Simulation summary

| formula | system | functional | remark | log₁₀ of the Arrhenius prefactor for the surface reaction starting from the adsorbed state, in s⁻¹, at 250 °C | log10(k/s⁻¹) from the adsorbed state at 250 °C |
|---|---|---|---|---|---|
| Si(100)-(2×1), with one OH and one H on each dimer, and every OH on the same side of the row | reaction Si-H* + MoCl5 → Si-Cl* + MoHCl4, 1.18 nm² cell, gas at 10 Pa | transition-state theory on r2SCAN+rVV10 | this method missed its lab check on sticking probabilities; a lower path may exist; a lower, reacted state exists; includes a surface proton's move; with estimated vibrations | 14.9 | 2.7 |